r2SCAN+U predicts that LiFeO2 (Immm, no. 71) has an E(lowest non-FM order) − E(FM) of -284 meV per magnetic atom.
DFT (r2SCAN) gives Li2ZrV2O5 (C2/c, no. 15) an E(lowest non-FM order) − E(FM) of -297 meV per magnetic atom.
DFT (r2SCAN) gives CuMnF5 (P-1, no. 2) an E(lowest non-FM order) − E(FM) of -44 meV per magnetic atom.
DFT (r2SCAN) gives Ta4FeNiB4 (P4/mnc, no. 128) an E(lowest non-FM order) − E(FM) of -54 meV per magnetic atom.
r2SCAN+rVV10 predicts that CsMnFeSe3 (Ama2, no. 40) has an E(lowest non-FM order) − E(FM) of -360 meV per magnetic atom.
r2SCAN+U predicts that Cs2MnO3 (C2/c, no. 15) has an E(lowest non-FM order) − E(FM) of -56 meV per magnetic atom.
r2SCAN+rVV10 gives Cr2OSe2 (I4/mmm, no. 139) an E(lowest non-FM order) − E(FM) of -265 meV per magnetic atom.
r2SCAN+U gives Sr4Fe2O7 (C2/m) an E(lowest non-FM order) − E(FM) of -235 meV per magnetic atom.
DFT (r2SCAN) gives VIrSi (Pnma, no. 62) an E(lowest non-FM order) − E(FM) of -110 meV per magnetic atom.
DFT (r2SCAN) predicts that Cu2Mn2SiTe5 (C2, no. 5) has an E(lowest non-FM order) − E(FM) of -59 meV per magnetic atom.
r2SCAN+U gives NaFeO2 (I-42d, no. 122) an E(lowest non-FM order) − E(FM) of -281 meV per magnetic atom.
r2SCAN+U+rVV10 predicts that layered LiMnO2 has an E(lowest non-FM order) − E(FM) of -59.2 meV per magnetic atom.
r2SCAN+U gives Co3OF4 (Imm2, no. 44) an E(lowest non-FM order) − E(FM) of -27 meV per magnetic atom.
DFT (r2SCAN) gives RbMnCrSe2 (I-4m2, no. 119) an E(lowest non-FM order) − E(FM) of -568 meV per magnetic atom.
DFT (r2SCAN) gives NaMnH3 (Pm-3m, no. 221) an E(lowest non-FM order) − E(FM) of 48 meV per magnetic atom.
r2SCAN+U predicts that MnSnO4 (P2/c, no. 13) has an E(lowest non-FM order) − E(FM) of -2 meV per magnetic atom.
DFT (r2SCAN) predicts that WFe4NiAl4 (P4/nmm) (remark: the magnetic order is undecided) has an E(lowest non-FM order) − E(FM) of 0.0 meV per magnetic atom.
r2SCAN+U gives CaCoO2 (Fd-3m) an E(lowest non-FM order) − E(FM) of 2.5 meV per magnetic atom.
DFT (r2SCAN) predicts that KLaRu2O6 (R32, no. 155) has an E(lowest non-FM order) − E(FM) of 60 meV per magnetic atom.
r2SCAN+U gives NiCoF6 (R-3, no. 148) an E(lowest non-FM order) − E(FM) of 12.9 meV per magnetic atom.
DFT (r2SCAN) predicts that FeRuO3F2 (Cc, no. 9) has an E(lowest non-FM order) − E(FM) of -131 meV per magnetic atom.
r2SCAN+U+rVV10 gives Tl4Mg2FeCl11 (Amm2) an E(lowest non-FM order) − E(FM) of -182 meV per magnetic atom.
r2SCAN+rVV10 predicts that CrNbO4 (Pnc2, no. 30) has an E(lowest non-FM order) − E(FM) of 3 meV per magnetic atom.
DFT (r2SCAN) predicts that CsMoF4 (P2/m, no. 10) has an E(lowest non-FM order) − E(FM) of -174 meV per magnetic atom.